Simulation summary

Crystal, Symmetry, Case, Functional, Remark, Result
Ag2SiTe3, "Cc, no. 9", hole transport, r2SCAN with spin–orbit coupling, "The undoped crystal's own electrons and holes change the coefficient by 10 μV/K or more up to 10¹⁸ per cm³ at 600 K and up to 10¹⁹ at 900 K, and the second set's often at heavier doping and lower temperature too. Those values hang on the gap, and on giving electrons and holes the same relaxation time. r2SCAN usually makes a gap too narrow. HSE06 gives these bands a gap of 0.94 eV", absolute Seebeck coefficient S(T = 600 K) at doping level N = 1e+18 cm⁻³ 566 μV K⁻¹; absolute Seebeck coefficient S(T = 600 K) at doping level N = 1e+19 cm⁻³ 387 μV K⁻¹; absolute Seebeck coefficient S(T = 600 K) at doping level N = 1e+20 cm⁻³ 214 μV K⁻¹; absolute Seebeck coefficient S(T = 600 K) at doping level N = 1e+21 cm⁻³ 82 μV K⁻¹
BaY2MgO5, "Immm, no. 71", -, DFT-r2SCAN, -, ω_max 851 cm^-1; zone-center wavenumber ν_LO of the highest longitudinal mode 851 cm^-1; first moment of the normalized phonon density of states 303 cm^-1; Debye temperature from the first moment of the phonon density of states 582 K; width of the widest forbidden frequency range between phonon bands 111 cm^-1; ZPVE 56.4 meV/atom
Sr6CoRu2O12, "C2/m, no. 12", -, r2SCAN+U, -, ω_max 784 cm^-1; zone-center wavenumber ν_LO of the highest longitudinal mode 784 cm^-1; first moment of the normalized phonon density of states 293 cm^-1; Debye temperature from the first moment of the phonon density of states 561 K; width of the widest forbidden frequency range between phonon bands 20 cm^-1; ZPVE 54.4 meV/atom
KSr4(BO3)3, "Ama2, no. 40", -, DFT-r2SCAN, -, constant-volume specific heat capacity at 298 K 0.530 J/g·K
InAlP2S8, "P222, no. 16", -, DFT-HSE06, -, optical dielectric constant 3.76; refractive index n 1.94; birefringence 0.122; sub-gap reflectivity R 0.102; electronic contribution to the polarizability 37.1 Å³ per formula unit
MgCu2-type HfMo2, -, -, DFT-r2SCAN, -, centroid of the Hf-projected phonon DOS 119 cm^-1; centroid of the Mo-projected phonon DOS 192 cm^-1
Nb5Si3, I4/mcm, -, DFT-r2SCAN, -, average linear CTE at 1000 K 6.8 10⁻⁶/K; average linear CTE at 1300 K 6.9 10⁻⁶/K
BaCuScTe3, Cmcm, -, DFT-r2SCAN, -, fixed-lattice dE_CBM/dT at 300 K -0.08 meV/K; zero-point shift ΔE_CBM excluding lattice expansion -28 meV; phonon-induced CBM shift at T = 300 K in a fixed cell -44 meV
indium monotelluride, "Fm-3m, no. 225", calculated at 300 K, r2SCAN+rVV10, -, median mean free path of heat-carrying phonons 9.8 nm; thermal-conductivity-weighted median phonon group velocity 1.8 km/s; κ-weighted median phonon relaxation time 4.5 ps
MgCdTe2, "R3m, no. 160", -, DFT-r2SCAN, -, hole effective mass in the Fröhlich model 0.63 m₀; m_e* (Fröhlich model) 0.14 m₀
Sr7Hf(BO3)6, "R-3, no. 148", calculated at 300 K, DFT-r2SCAN, -, "κ_L,a 1.0 W/mK; κ_lat (b axis) 1.0 W/mK; lattice thermal conductivity along the c axis 1.2 W/mK"
YZnSbO, "P4/nmm, no. 129", -, DFT-r2SCAN, -, centroid of the Y-projected phonon DOS 157 cm^-1; centroid of the Zn-projected phonon DOS 126 cm^-1; centroid of the Sb-projected phonon DOS 109 cm^-1; centroid of the O-projected phonon DOS 387 cm^-1
BiMg2AlO6, "R3, no. 146", -, DFT-r2SCAN, -, optical dielectric constant 4.24; phonon contribution to the static permittivity 7.71; refractive index n 2.06; birefringence 0.022; sub-gap reflectivity R 0.120; electronic contribution to the polarizability 13.1 Å³ per formula unit
NiInCr4S8, "F-43m, no. 216", -, DFT-r2SCAN, -, energy above the ground-state hull 0.0 meV/atom; atomization energy per atom 4.14 eV/atom; density 4.19 g/cm^3
Ba2CuO2Cl, "R-3m, no. 166", electrons in the conduction band, r2SCAN with spin–orbit coupling, -, (PF/τ)_max (300 K) 16 ×10¹⁰ W/(m K² s); (PF/τ)_max (600 K) 33 ×10¹⁰ W/(m K² s); (PF/τ)_max (900 K) 42 ×10¹⁰ W/(m K² s)
bismuth selenide, "P21/m, no. 11", -, r2SCAN+rVV10 and r2SCAN, -, Froehlich coupling parameter of the electron polaron 0.656; conduction-band polaron binding energy 12 meV; conduction-band polaron mass 0.19 m₀; Fröhlich α (holes) 1.63; E_b (hole polaron) 30 meV; polaron-renormalised hole mass 1.3 m₀